Relaxed structures from a DFT study of these cases:
- Fe on In's site with added H near the interface of amorphous HfO2 on amorphous In2O3
- Fe on In's site near the interface of amorphous HfO2 on amorphous In2O3

They can include metastable forms and reference structures, such as a clean host or a free molecule. Learned potentials proposed many of the starting structures, and made any amorphous part.

A periodic cell (FeHf40In51O158, charge +5, net moment 2 μB), relaxed in HSE06:
250
Lattice="11 0 0 0 11 0 0 0 26.2338" pbc="T T T"
O 10.879 9.498 0.062
Hf 5.384 5.469 0.197
Hf 7.722 8.196 0.289
O 5.809 9.496 0.289
O 9.509 7.231 0.374
O 10.956 4.522 0.495
In 9.769 0.203 0.627
O 1.107 0.817 0.556
In 1.772 5.632 0.648
O 7.719 0.879 0.739
O 3.79 6.505 0.66
O 2.708 3.667 0.996
O 2.712 9.63 1.205
In 0.767 2.789 1.262
In 5.763 0.379 1.422
In 4.352 8.36 1.437
O 3.823 1.307 1.637
O 8.635 9.441 1.764
O 9.922 1.923 1.888
O 6.583 7.491 1.927
In 7.985 2.853 2.001
O 5.589 4.682 2.008
In 10.604 8.467 1.978
O 1.442 7.352 2.175
In 2.147 0.209 2.473
O 6.174 2.061 2.677
In 4.279 3.108 2.73
O 8.394 4.769 2.789
O 1.149 5.186 2.908
O 0.24 10.258 3.139
O 1.39 2.097 3.231
In 6.713 5.873 3.31
O 5.636 10.248 3.279
O 4.187 7.686 3.437
In 7.37 9.086 3.398
In 10.171 5.392 3.572
O 9.966 7.493 3.749
In 10.349 1.522 3.915
In 2.482 6.566 3.928
O 8.329 2.097 4.169
O 3.594 4.549 4.234
O 2.666 10.716 4.541
In 6.418 0.994 4.614
In 1.68 3.693 4.642
O 4.435 2.059 4.703
O 10.561 3.566 4.704
O 7.174 7.449 4.687
In 4.199 9.219 4.853
O 7.883 10.387 4.988
In 0.832 9.739 5.106
O 6.535 4.889 5.244
O 2.258 8.179 5.393
O 10.681 0.583 5.722
In 8.4 3.572 5.656
O 9.281 5.556 5.679
O 1.483 5.651 5.663
In 9.092 7.602 5.693
In 4.915 3.727 5.888
O 5.117 10.717 6.147
In 3.278 0.958 6.187
O 6.777 2.344 6.346
O 1.865 2.653 6.468
In 6.261 6.568 6.529
O 10.396 9.001 6.509
O 4.68 7.981 6.622
In 8.97 10.624 6.699
In 10.885 5.035 6.969
In 2.768 6.847 7.085
O 7.559 8.118 7.288
O 4.615 5.34 7.378
In 0.358 1.648 7.521
O 4.25 2.43 7.52
O 9.721 3.272 7.487
O 1.944 10.986 7.626
In 5.694 9.448 7.859
In 6.049 1.446 8.081
O 1.718 5.12 8.182
O 10.211 6.578 8.238
O 7.483 10.848 8.29
O 10.203 0.146 8.38
O 7.496 5.486 8.425
In 2.851 3.513 8.568
In 0.519 9.388 8.568
O 1.805 7.777 8.654
O 4.773 10.989 8.946
In 8.432 7.323 9.029
In 5.717 5.084 9.318
O 5.591 7.745 9.271
O 1.46 2.168 9.388
O 6.564 2.958 9.399
In 8.642 3.778 9.409
In 2.855 0.405 9.654
In 0.741 6.141 9.698
O 9.663 8.952 9.755
In 8.844 0.02 9.992
O 4.115 4.116 10.156
O 10.419 4.542 10.156
O 1.483 10.079 10.393
O 9.353 1.983 10.579
O 7.609 7.557 11.046
Fe 5.546 7.851 10.969
In 0.333 2.89 11.09
In 5.358 2.543 11.172
O 3.6 1.478 11.307
O 7.66 4.309 11.35
O 5.638 6.036 11.313
O 3.784 7.577 11.319
O 0.492 7.241 11.421
O 5.686 9.451 11.386
O 1.715 4.828 11.505
In 9.623 8.351 11.807
In 1.974 8.691 11.786
In 3.663 5.416 11.933
O 6.787 1.307 11.954
O 8.725 10.301 12.013
In 8.348 2.696 12.433
In 7.529 5.971 12.546
O 0.891 1.612 12.743
In 0.155 5.558 12.819
O 4.549 3.627 12.947
O 10.238 3.713 12.902
In 6.796 10.511 12.967
In 2.886 2.264 13.13
O 9.385 6.797 13.2
O 0.172 9.09 13.209
O 3.061 9.075 13.493
In 10.111 10.788 13.626
O 6.063 8.585 13.777
O 9.218 1.573 13.992
O 3.779 6.08 14.014
O 7.14 3.28 14.184
O 1.646 3.834 14.171
O 6.577 5.892 14.386
O 3.635 0.932 14.545
Hf 0.096 2.606 14.558
O 0.693 6.321 14.696
Hf 4.216 8.017 14.703
O 8.908 9.294 14.661
Hf 5.421 4.162 14.801
In 2.155 10.43 14.787
O 6.872 0.276 14.979
O 0.442 0.517 15.151
Hf 10.424 7.924 15.175
O 6.267 8.441 15.211
Hf 2.358 5.385 15.478
Hf 7.932 2.104 15.656
O 9.627 3.5 15.687
O 1.151 8.813 15.715
O 3.602 3.791 15.85
O 9.127 6.345 16.12
O 3.801 9.657 16.057
Hf 4.889 0.598 16.191
O 5.878 2.509 16.256
Hf 7.148 6.685 16.29
O 3.292 7.104 16.287
Hf 8.078 9.951 16.444
O 9.16 0.674 16.569
O 0.922 2.448 16.556
O 5.729 5.243 16.602
O 9.819 8.864 16.965
Hf 9.349 4.64 17.309
Hf 0.11 0.822 17.421
O 1.775 4.996 17.355
O 7.158 8.326 17.398
Hf 2.283 8.518 17.4
O 6.294 10.78 17.396
O 8.004 3.13 17.52
O 3.571 1.076 17.573
Hf 2.574 3.072 17.653
Hf 6.242 3.945 18.024
O 1.335 10.301 17.968
O 0.764 7.4 18.133
O 7.622 5.587 18.168
O 4.409 3.36 18.538
O 10.617 4.416 18.769
O 8.494 10.112 18.784
O 1.481 1.646 18.928
O 10.045 1.514 19.018
Hf 10.148 8.562 18.995
Hf 6.513 9.637 19.061
O 3.198 9.005 19.187
Hf 2.901 0.108 19.421
Hf 1.243 5.763 19.37
O 5.819 7.84 19.533
O 2.135 3.842 19.62
O 3.165 6.229 19.63
O 8.96 7.255 19.831
O 4.962 10.738 19.851
Hf 0.213 2.894 20.142
O 6.114 4.468 20.062
Hf 7.111 6.39 20.276
Hf 8.921 0.499 20.414
O 10.513 9.95 20.38
Hf 4.085 3.626 20.514
O 7.204 1.755 20.588
O 0.409 7.47 20.611
Hf 4.017 7.625 20.604
O 3.641 1.656 20.787
O 7.171 10.188 21.017
O 0.299 4.896 21.163
O 1.962 10.67 21.227
O 9.587 2.406 21.323
O 8.444 5.101 21.273
Hf 5.631 0.729 21.518
O 5.453 6.603 21.633
Hf 7.462 3.442 21.824
Hf 0.846 9.079 21.849
Hf 9.876 6.511 21.887
O 1.087 2.435 21.986
O 3.195 4.666 21.974
O 7.811 7.507 22.039
O 5.375 2.828 22.111
O 2.733 7.987 22.119
O 9.254 0.089 22.379
O 9.992 8.485 22.703
O 4.261 10.885 22.724
Hf 2.491 1.036 22.817
Hf 8.01 9.52 22.9
Hf 1.31 4.406 23.01
O 6.49 4.726 23.23
O 0.587 6.404 23.218
Hf 10.231 1.712 23.267
O 6.76 0.256 23.502
O 8.223 2.702 23.482
Hf 6.543 6.734 23.489
Hf 4.443 4.336 23.579
O 0.816 0.488 23.749
O 6.152 8.764 23.665
O 3.007 2.771 23.82
O 1.14 8.939 23.925
O 10.773 3.581 24.021
O 9.149 6.237 23.98
Hf 2.611 7.253 24.103
O 4.63 6.321 24.195
O 2.501 5.181 24.476
Hf 5.027 10.27 24.538
Hf 10.437 7.831 24.764
O 8.561 8.998 24.836
O 3.142 0.391 24.876
O 9.37 1.068 25.014
O 3.512 8.871 24.983
Hf 7.439 1.724 25.082
In 9.427 4.634 25.316
O 4.96 3.8 25.481
O 5.492 1.085 25.584
O 6.845 6.581 25.602
Hf 1.79 10.073 25.598
O 1.234 7.237 25.669
In 3.566 2.195 25.887
O 7.89 3.505 26.144

A periodic cell (FeHf40In51O158, charge -1, net moment 4 μB), relaxed in HSE06:
250
Lattice="11 0 0 0 11 0 0 0 26.2338" pbc="T T T"
O 10.887 9.508 0.035
Hf 7.706 8.159 0.248
O 5.815 9.505 0.246
Hf 5.465 5.598 0.31
O 9.506 7.192 0.299
O 10.987 4.552 0.392
In 9.842 0.253 0.624
O 1.064 0.864 0.56
O 3.783 6.558 0.551
O 7.752 0.843 0.708
In 1.729 5.73 0.734
O 2.706 3.71 0.989
O 2.779 9.73 1.119
In 5.745 0.397 1.373
In 0.762 2.911 1.405
In 4.305 8.369 1.477
O 3.788 1.321 1.589
O 6.413 7.24 1.632
O 8.642 9.343 1.704
O 9.902 1.984 1.885
In 7.959 2.915 2.021
In 10.686 8.385 1.959
O 5.531 4.7 2.076
O 1.463 7.317 2.156
In 2.128 0.189 2.468
O 6.122 2.094 2.578
In 4.197 3.132 2.679
O 0.997 4.81 2.872
O 8.281 4.807 2.904
O 0.201 10.224 3.093
O 5.65 10.247 3.182
O 1.353 1.992 3.277
In 6.553 5.954 3.421
O 4.193 7.624 3.443
In 7.471 9.245 3.378
In 10.139 5.372 3.619
O 10.005 7.473 3.771
In 10.275 1.47 3.92
In 2.346 6.521 3.852
O 8.248 2.086 4.072
O 3.473 4.561 4.164
In 6.333 1.014 4.526
O 7.162 7.602 4.492
O 2.665 10.594 4.499
O 4.357 2.06 4.607
In 1.566 3.652 4.645
O 10.429 3.466 4.74
In 4.206 9.091 4.945
O 7.898 10.522 4.928
In 0.786 9.645 5.075
O 6.406 5.037 5.381
O 2.227 8.096 5.371
In 8.316 3.587 5.564
O 1.267 5.619 5.579
O 10.689 0.509 5.694
O 9.212 5.508 5.675
In 8.931 7.537 5.676
In 4.781 3.762 5.792
In 3.205 0.921 6.103
O 5.082 10.736 6.128
O 6.679 2.423 6.188
O 1.818 2.572 6.405
O 10.33 8.92 6.476
O 4.636 7.954 6.73
In 8.985 10.586 6.666
In 10.753 4.978 7.018
In 2.615 6.75 7.043
In 6.021 6.338 7.119
O 4.174 5.232 7.23
O 7.545 7.864 7.236
O 4.213 2.381 7.435
O 9.64 3.139 7.431
In 0.339 1.599 7.531
O 1.881 10.919 7.567
In 5.999 1.358 7.801
In 5.749 9.328 7.976
O 7.404 10.771 8.048
O 1.554 5.023 8.154
O 10.043 6.439 8.346
O 10.132 0.115 8.403
In 2.959 3.614 8.536
O 7.262 5.183 8.6
O 1.651 7.682 8.606
In 0.363 9.282 8.585
O 4.712 10.972 8.942
In 8.246 7.186 9.136
O 5.938 7.71 9.29
O 1.519 2.162 9.361
In 8.707 3.488 9.353
In 2.682 0.34 9.543
O 6.633 2.409 9.522
In 0.66 6.049 9.734
O 9.585 8.864 9.728
O 10.445 4.336 10.031
In 8.661 10.807 10.02
In 6.027 4.47 10.134
O 4.043 4.171 10.182
O 1.41 9.967 10.39
O 9.317 1.809 10.645
In 5.643 0.855 10.754
O 6.748 10.097 10.768
In 0.379 2.863 11.118
O 7.937 7.314 11.214
Fe 5.578 7.799 11.159
O 3.675 1.067 11.258
O 7.781 4.236 11.323
O 3.645 7.43 11.259
O 1.661 4.767 11.542
O 0.486 7.163 11.467
O 5.723 5.924 11.662
In 9.71 8.268 11.841
In 2.021 8.598 11.794
In 3.642 5.387 11.946
O 9 10.26 12.125
In 8.284 2.562 12.436
O 6.668 1.23 12.488
In 7.675 5.873 12.704
O 1.124 1.733 12.777
In 3.176 2.127 12.942
O 10.222 3.673 12.884
In 0.242 5.503 12.985
O 5.754 8.602 12.955
In 7.044 10.234 13.027
O 4.453 3.689 13.102
O 0.202 9.015 13.341
O 9.515 6.75 13.413
O 3.1 9.083 13.496
In 10.155 10.746 13.759
O 9.28 1.58 14.031
O 3.94 6.082 14.1
O 7.215 3.399 14.214
O 1.516 4.075 14.292
Hf 0.175 2.649 14.54
O 6.675 5.939 14.508
O 3.696 0.963 14.569
Hf 4.504 8.061 14.597
O 8.81 9.287 14.684
In 2.229 10.432 14.747
Hf 5.426 4.245 14.793
O 0.803 6.468 14.798
O 6.914 0.283 15.113
O 0.522 0.551 15.151
Hf 10.464 7.949 15.183
Hf 2.457 5.5 15.52
Hf 7.961 2.139 15.638
O 6.202 8.389 15.6
O 9.699 3.547 15.697
O 1.181 8.906 15.756
O 3.612 3.833 15.911
O 3.844 9.745 16.054
Hf 4.943 0.588 16.18
O 9.155 6.443 16.227
O 5.908 2.552 16.268
O 3.383 7.207 16.277
Hf 7.112 6.802 16.392
Hf 8.058 9.978 16.491
O 9.186 0.71 16.581
O 0.966 2.455 16.576
O 5.715 5.306 16.678
O 9.939 9.075 16.955
Hf 9.374 4.694 17.283
Hf 2.357 8.576 17.332
Hf 0.138 0.825 17.407
O 1.831 5.059 17.394
O 8.036 3.176 17.5
O 6.279 10.733 17.48
O 3.646 1.117 17.608
Hf 2.615 3.116 17.635
O 7.54 8.341 17.69
Hf 6.257 3.961 18.007
O 1.42 10.376 17.985
O 0.788 7.466 18.113
O 7.635 5.59 18.247
O 4.436 3.384 18.566
O 10.647 4.46 18.749
O 8.545 10.258 18.837
O 1.519 1.685 18.948
Hf 10.14 8.607 18.941
O 10.091 1.567 19.02
Hf 6.594 9.654 19.119
O 3.219 9.044 19.185
Hf 1.269 5.82 19.333
Hf 2.94 0.147 19.394
O 5.826 7.857 19.487
O 2.164 3.888 19.629
O 3.189 6.266 19.624
O 9.043 7.248 19.873
O 4.989 10.73 19.912
Hf 0.26 2.942 20.118
O 6.142 4.467 20.084
Hf 7.148 6.404 20.22
O 10.557 9.969 20.347
Hf 8.974 0.565 20.421
Hf 4.117 3.655 20.529
O 7.238 1.79 20.599
O 0.464 7.505 20.587
Hf 4.033 7.679 20.565
O 3.677 1.69 20.799
O 0.312 4.94 21.142
O 7.213 10.237 21.054
O 1.984 10.721 21.236
O 9.629 2.46 21.323
O 8.451 5.139 21.279
Hf 5.661 0.761 21.536
O 5.48 6.627 21.556
Hf 7.46 3.488 21.827
Hf 9.907 6.553 21.843
Hf 0.881 9.107 21.811
O 1.126 2.482 21.975
O 3.224 4.702 21.97
O 7.821 7.572 22.008
O 5.402 2.843 22.133
O 2.773 8.052 22.095
O 9.313 0.126 22.382
O 10.018 8.525 22.669
O 4.287 10.937 22.736
Hf 2.522 1.083 22.811
Hf 8.047 9.558 22.895
Hf 1.337 4.464 22.983
O 6.481 4.775 23.201
O 0.667 6.475 23.154
Hf 10.262 1.775 23.264
Hf 6.507 6.796 23.405
O 6.802 0.297 23.516
O 8.237 2.745 23.482
Hf 4.449 4.408 23.622
O 6.156 8.828 23.619
O 0.849 0.571 23.773
O 3.04 2.82 23.817
O 9.241 6.264 23.913
O 1.146 9.009 23.893
O 10.778 3.651 23.965
O 4.598 6.432 24.064
Hf 2.614 7.296 24.081
O 2.526 5.222 24.439
Hf 5.037 10.302 24.552
Hf 10.457 7.869 24.732
O 8.564 9.002 24.812
O 3.162 0.461 24.87
O 3.506 8.942 24.924
O 9.409 1.11 25.002
Hf 7.475 1.748 25.093
In 9.432 4.703 25.297
O 6.897 6.565 25.444
O 4.976 3.93 25.526
O 5.509 1.154 25.564
O 1.226 7.265 25.622
Hf 1.79 10.148 25.572
In 3.574 2.277 25.883
O 7.918 3.535 26.148

A periodic cell (FeHHf40In51O158, charge +4), relaxed in r2SCAN:
251
Lattice="11 0 0 0 11 0 0 0 26.2338" pbc="T T T"
O 10.909 9.511 0.039
Hf 5.497 5.466 0.228
Hf 7.75 8.231 0.239
O 9.541 7.201 0.292
O 5.871 9.504 0.271
O -0.001 4.58 0.412
In 9.837 0.247 0.616
O 1.117 0.83 0.585
In 1.81 5.699 0.572
O 3.879 6.499 0.623
O 7.746 0.914 0.744
O 2.743 3.694 0.999
O 2.798 9.621 1.201
In 5.771 0.368 1.405
In 0.786 2.9 1.38
In 4.426 8.333 1.477
O 3.814 1.276 1.607
O 8.686 9.42 1.718
O 9.944 1.99 1.882
O 6.618 7.437 1.873
In 10.67 8.378 1.933
In 7.969 2.847 2.014
O 5.617 4.658 2.031
O 1.402 7.196 2.147
In 2.169 0.161 2.483
O 6.136 2.051 2.672
In 4.237 3.087 2.68
O 1.014 4.785 2.908
O 8.288 4.652 3.126
O 0.229 10.204 3.115
O 5.637 10.158 3.247
O 1.393 1.975 3.289
In 6.556 5.916 3.411
O 4.266 7.507 3.45
In 7.44 9.023 3.355
In 10.169 5.385 3.66
O 9.863 7.483 3.74
In 2.42 6.437 3.801
In 10.343 1.397 3.894
O 8.306 1.885 4.091
O 3.521 4.495 4.161
O 2.691 10.552 4.535
In 6.375 0.891 4.559
O 4.356 1.957 4.646
In 1.604 3.596 4.658
O 7.046 7.491 4.734
O 10.451 3.442 4.787
In 4.244 9.05 4.894
O 7.862 10.278 4.999
In 0.814 9.581 5.065
O 6.424 4.886 5.309
O 2.265 8.036 5.317
In 8.309 3.564 5.407
O 1.29 5.576 5.555
O 10.76 0.481 5.715
In 8.929 7.563 5.712
In 4.797 3.651 5.803
O 9.196 5.517 5.751
In 3.222 0.86 6.146
O 6.736 2.347 6.196
O 5.109 10.664 6.201
O 1.87 2.573 6.463
O 10.336 8.903 6.493
In 9.017 10.627 6.645
In 6.091 6.324 6.829
O 4.653 7.915 6.752
In 10.797 4.881 6.992
In 2.647 6.683 6.988
O 4.261 5.196 7.191
O 7.431 7.904 7.442
In 0.36 1.586 7.548
O 4.246 2.303 7.488
O 9.666 3.075 7.459
O 1.93 10.895 7.643
In 6.067 1.393 7.884
In 5.746 9.373 7.877
O 1.612 4.991 8.14
O 7.455 10.787 8.122
O 10.294 6.495 8.235
O 10.178 0.068 8.407
In 2.97 3.548 8.531
O 7.284 5.274 8.564
O 1.773 7.7 8.551
In 0.429 9.242 8.55
In 8.52 7.039 9.008
O 4.777 10.968 9.069
In 8.677 3.452 9.339
O 1.491 2.154 9.387
In 2.663 0.337 9.64
O 6.649 2.443 9.599
O 5.259 8.057 9.672
O 9.618 8.799 9.713
In 0.861 6.04 9.767
O 10.356 4.433 10.025
In 8.74 10.799 9.983
In 5.999 4.596 10.081
O 4.043 4.177 10.174
H 3.587 7.434 10.277
O 1.353 9.948 10.434
O 9.304 1.806 10.659
O 6.76 9.833 10.693
In 5.594 0.8 10.871
O 2.945 7.097 10.922
O 7.748 7.392 11.012
Fe 6.164 8.168 11.04
In 0.315 2.881 11.094
O 3.623 1.146 11.341
O 7.668 4.287 11.351
O 1.593 4.66 11.519
O 5.624 6.237 11.512
O 0.332 7.096 11.481
In 9.636 8.271 11.82
In 3.605 5.333 11.94
In 1.846 8.597 11.914
O 8.952 10.246 12.073
O 6.773 1.049 12.474
In 8.243 2.594 12.455
In 7.412 5.855 12.742
O 5.82 8.618 12.668
O 0.935 1.573 12.763
O 10.168 3.647 12.877
In 0.08 5.491 12.92
In 3.008 2.243 13.035
O 4.466 3.722 13.111
O 9.237 6.777 13.275
O 0.181 9.009 13.3
O 3.182 9.127 13.418
In 7.193 10.198 13.429
In 10.38 10.927 13.464
O 3.49 6.255 13.863
O 9.246 1.573 14.047
O 7.238 3.521 14.213
O 1.572 3.935 14.186
O 6.192 6.086 14.416
O 3.698 1.02 14.578
Hf 0.119 2.643 14.603
Hf 4.421 7.978 14.57
O 8.883 9.461 14.678
O 0.561 6.358 14.791
In 2.278 10.452 14.787
Hf 5.378 4.17 14.876
O 6.948 0.384 15.187
O 0.528 0.539 15.17
Hf 10.429 8.045 15.2
O 6.287 8.536 15.194
Hf 2.326 5.498 15.448
Hf 7.99 2.22 15.677
O 9.691 3.635 15.687
O 1.225 8.838 15.704
O 3.57 3.898 15.88
O 9.014 6.513 16.11
O 3.877 9.722 16.054
Hf 4.939 0.62 16.223
O 3.441 7.162 16.212
O 5.916 2.592 16.269
Hf 7.044 6.902 16.309
O 9.22 0.823 16.64
O 0.953 2.503 16.574
Hf 8.12 10.1 16.565
O 5.762 5.316 16.669
O 9.913 9.034 16.971
Hf 9.35 4.803 17.293
Hf 0.172 0.869 17.448
O 1.795 5.102 17.364
Hf 2.401 8.562 17.35
O 8.063 3.248 17.523
O 7.299 8.432 17.533
O 6.307 10.855 17.516
O 3.629 1.161 17.598
Hf 2.598 3.168 17.659
O 1.426 10.352 17.954
Hf 6.288 4.026 18.065
O 0.824 7.487 18.104
O 7.639 5.683 18.246
O 4.43 3.461 18.541
O 10.621 4.525 18.753
O 8.552 10.23 18.815
O 1.516 1.71 18.945
O 10.09 1.595 19.043
Hf 10.228 8.654 18.995
Hf 6.561 9.702 19.136
O 3.251 9.05 19.173
Hf 2.946 0.169 19.407
Hf 1.271 5.852 19.351
O 5.84 7.896 19.519
O 2.144 3.921 19.623
O 3.214 6.263 19.621
O 9.045 7.332 19.835
O 4.976 10.778 19.908
Hf 0.231 2.987 20.135
O 6.144 4.524 20.101
Hf 7.161 6.458 20.243
Hf 8.953 0.601 20.424
O 10.574 10.042 20.379
Hf 4.103 3.712 20.52
O 7.222 1.834 20.576
O 0.484 7.559 20.592
Hf 4.054 7.676 20.587
O 3.677 1.742 20.78
O 7.209 10.275 21.048
O 0.318 4.992 21.161
O 2.013 10.748 21.22
O 9.588 2.527 21.332
O 8.471 5.184 21.277
Hf 5.646 0.819 21.537
O 5.497 6.651 21.609
Hf 7.494 3.519 21.822
Hf 0.9 9.163 21.835
Hf 9.908 6.596 21.857
O 1.107 2.522 21.973
O 3.212 4.751 21.991
O 7.838 7.616 21.999
O 5.395 2.899 22.134
O 2.786 8.06 22.104
O 9.286 0.182 22.381
O 10.034 8.576 22.68
O 4.285 10.959 22.736
Hf 2.496 1.101 22.82
Hf 8.055 9.596 22.898
Hf 1.325 4.486 23.014
O 6.524 4.785 23.244
O 0.614 6.494 23.227
Hf 10.245 1.811 23.274
Hf 6.586 6.795 23.446
O 6.796 0.334 23.517
O 8.226 2.783 23.501
Hf 4.478 4.399 23.587
O 0.812 0.584 23.731
O 6.199 8.829 23.667
O 3.017 2.837 23.821
O 9.146 6.328 23.912
O 1.2 9.039 23.892
O 10.762 3.691 23.993
O 4.652 6.395 24.126
Hf 2.679 7.321 24.071
O 2.508 5.251 24.51
Hf 5.058 10.321 24.532
Hf 10.489 7.902 24.721
O 8.617 9.076 24.83
O 3.136 0.419 24.871
O 9.389 1.156 25.024
O 3.579 8.91 24.969
Hf 7.451 1.79 25.092
In 9.409 4.759 25.317
O 4.983 3.839 25.482
O 5.503 1.129 25.589
O 6.896 6.61 25.553
O 1.309 7.379 25.644
Hf 1.839 10.065 25.633
In 3.551 2.225 25.876
O 7.86 3.61 26.18

A periodic cell (FeHHf40In51O158), relaxed in r2SCAN:
251
Lattice="11 0 0 0 11 0 0 0 26.2338" pbc="T T T"
O 10.886 9.503 0.02
Hf 7.718 8.154 0.216
Hf 5.56 5.508 0.329
O 9.524 7.163 0.269
O 5.841 9.486 0.261
O 10.995 4.583 0.409
O 3.879 6.482 0.546
In 9.847 0.252 0.632
O 1.071 0.845 0.579
In 1.803 5.716 0.584
O 7.741 0.881 0.747
O 2.723 3.695 1.002
O 2.798 9.683 1.125
In 5.737 0.361 1.395
In 0.767 2.925 1.429
In 4.336 8.313 1.451
O 3.784 1.285 1.603
O 6.487 7.214 1.654
O 8.662 9.345 1.679
O 9.907 1.999 1.902
In 10.713 8.338 1.909
In 7.931 2.879 2.045
O 5.573 4.627 2.106
O 1.495 7.255 2.097
In 2.127 0.158 2.463
O 6.103 2.035 2.645
In 4.191 3.082 2.706
O 1.005 4.76 2.908
O 8.256 4.744 3.016
O 0.2 10.194 3.078
O 5.63 10.179 3.231
O 1.37 1.96 3.302
In 7.484 9.181 3.347
O 4.249 7.518 3.43
In 6.5 5.94 3.459
In 10.146 5.35 3.627
In 2.356 6.452 3.804
O 10.014 7.474 3.759
In 10.284 1.434 3.926
O 8.243 2.005 4.102
O 3.497 4.513 4.187
O 7.139 7.58 4.519
O 2.677 10.559 4.516
In 6.337 0.948 4.581
O 4.354 1.994 4.66
In 1.568 3.614 4.674
O 10.422 3.427 4.781
In 4.237 9.045 4.906
In 0.784 9.591 5.047
O 7.891 10.43 4.96
O 2.236 8.052 5.31
O 6.412 4.997 5.423
In 8.294 3.576 5.538
O 1.263 5.598 5.573
O 10.698 0.47 5.706
O 9.212 5.501 5.676
In 8.934 7.531 5.671
In 4.794 3.703 5.83
In 3.205 0.863 6.149
O 6.695 2.365 6.248
O 5.092 10.667 6.203
O 1.839 2.554 6.444
O 10.357 8.895 6.488
O 4.602 7.902 6.71
In 8.973 10.548 6.692
In 10.74 4.963 7.019
In 2.616 6.725 7.012
O 4.168 5.182 7.243
In 6.015 6.323 7.165
O 7.55 7.9 7.204
O 9.635 3.121 7.445
In 0.318 1.603 7.528
O 4.207 2.326 7.488
O 1.876 10.9 7.621
In 6.002 1.359 7.915
In 5.702 9.288 7.993
O 1.545 5.018 8.14
O 7.399 10.744 8.154
O 10.047 6.463 8.329
O 10.119 0.12 8.405
In 2.958 3.615 8.547
O 7.297 5.126 8.575
O 1.693 7.692 8.595
In 0.389 9.287 8.574
O 4.699 10.951 9.041
In 8.232 7.196 9.113
O 5.985 7.592 9.219
O 1.482 2.183 9.366
In 8.683 3.515 9.355
In 2.651 0.379 9.613
O 6.616 2.385 9.636
In 0.684 6.068 9.719
O 9.577 8.865 9.685
O 10.42 4.39 10.046
In 8.644 10.83 10.005
In 6.019 4.519 10.15
O 4.032 4.223 10.178
O 1.355 9.993 10.429
O 9.314 1.842 10.637
H 4.765 8.844 10.582
In 5.554 0.756 10.906
O 6.569 9.87 10.956
In 0.334 2.872 11.106
O 7.801 7.498 11.201
Fe 5.776 7.972 11.159
O 3.585 1.169 11.348
O 7.772 4.333 11.346
O 3.725 7.524 11.253
O 0.516 7.195 11.446
O 1.685 4.773 11.527
O 5.716 6.09 11.584
In 9.722 8.304 11.788
In 2.068 8.638 11.827
In 3.676 5.477 11.937
O 9.034 10.303 12.026
In 8.255 2.628 12.443
O 6.789 1.133 12.466
In 7.583 6.014 12.71
O 0.95 1.592 12.754
O 10.231 3.692 12.881
In 0.215 5.524 12.922
In 3.029 2.304 13.045
O 4.497 3.745 13.073
O 5.864 8.454 13.088
In 7.15 10.144 13.159
O 9.488 6.814 13.337
O 0.225 9.064 13.286
In 10.416 10.969 13.405
O 3.162 9.125 13.528
O 9.267 1.596 14.022
O 3.942 6.103 14.112
O 7.181 3.433 14.192
O 1.626 3.929 14.2
O 3.66 1.05 14.59
Hf 0.128 2.668 14.594
O 6.677 5.989 14.565
Hf 4.547 8.076 14.631
O 8.771 9.343 14.611
O 0.754 6.421 14.746
Hf 5.408 4.289 14.81
In 2.252 10.462 14.8
O 6.883 0.337 15.125
Hf 10.453 8.04 15.11
O 0.505 0.563 15.156
Hf 2.434 5.519 15.508
Hf 7.939 2.183 15.628
O 9.685 3.636 15.656
O 1.213 8.847 15.695
O 6.215 8.444 15.754
O 3.598 3.867 15.916
O 3.862 9.768 16.068
Hf 4.928 0.618 16.183
O 9.192 6.526 16.224
O 5.901 2.596 16.281
O 3.363 7.191 16.301
Hf 7.136 6.837 16.44
Hf 8.066 10.047 16.448
O 9.145 0.797 16.586
O 0.907 2.482 16.599
O 5.705 5.352 16.709
O 10.014 9.285 16.856
Hf 9.392 4.749 17.278
Hf 2.306 8.548 17.348
Hf 0.105 0.804 17.395
O 1.766 5.079 17.367
O 8.049 3.23 17.48
O 6.259 10.722 17.472
O 3.66 1.174 17.622
Hf 2.584 3.142 17.646
O 7.793 8.368 17.743
O 1.497 10.424 17.873
Hf 6.253 3.987 18.009
O 0.693 7.503 18.116
O 7.653 5.623 18.247
O 4.408 3.451 18.558
O 10.619 4.476 18.776
Hf 9.946 8.625 18.807
O 8.509 10.361 18.81
O 1.502 1.691 18.949
O 10.081 1.579 19.031
Hf 6.588 9.675 19.113
O 3.176 9.053 19.183
Hf 2.928 0.163 19.364
Hf 1.223 5.847 19.355
O 5.838 7.845 19.375
O 2.137 3.908 19.634
O 3.164 6.275 19.586
O 9.063 7.209 19.891
O 4.971 10.718 19.907
Hf 0.243 2.948 20.128
O 6.142 4.473 20.089
Hf 7.15 6.408 20.213
O 10.522 9.91 20.243
Hf 8.956 0.596 20.418
Hf 4.098 3.677 20.526
Hf 4.035 7.689 20.51
O 7.216 1.798 20.587
O 0.512 7.432 20.639
O 3.679 1.708 20.775
O 7.2 10.242 21.051
O 0.294 4.922 21.182
O 1.944 10.755 21.211
O 9.592 2.49 21.338
O 8.44 5.139 21.287
Hf 5.631 0.776 21.526
O 5.488 6.663 21.516
Hf 0.86 9.104 21.73
Hf 7.459 3.489 21.826
Hf 9.911 6.538 21.833
O 1.102 2.476 21.989
O 3.205 4.724 21.988
O 7.812 7.595 21.991
O 2.793 8.068 22.049
O 5.383 2.852 22.147
O 9.338 0.123 22.367
O 10.023 8.529 22.638
O 4.271 10.935 22.734
Hf 2.482 1.068 22.821
Hf 8.055 9.562 22.88
Hf 1.326 4.453 23.019
O 6.473 4.782 23.201
O 0.655 6.465 23.21
Hf 10.242 1.788 23.28
Hf 6.505 6.802 23.382
O 6.8 0.316 23.519
O 8.218 2.768 23.507
Hf 4.452 4.399 23.619
O 6.171 8.832 23.64
O 0.825 0.601 23.82
O 3.008 2.822 23.821
O 1.165 9.041 23.825
O 9.214 6.286 23.895
O 10.761 3.659 24.001
O 4.58 6.435 23.987
Hf 2.637 7.314 24.012
O 2.506 5.233 24.509
Hf 5.043 10.309 24.539
Hf 10.481 7.877 24.685
O 8.591 9.018 24.801
O 3.15 0.432 24.875
O 3.537 8.918 24.913
O 9.376 1.119 25.018
Hf 7.45 1.768 25.102
In 9.41 4.752 25.327
O 6.899 6.562 25.431
O 4.983 3.896 25.519
O 5.498 1.139 25.585
O 1.287 7.38 25.611
Hf 1.798 10.087 25.566
In 3.549 2.249 25.884
O 7.858 3.591 26.182
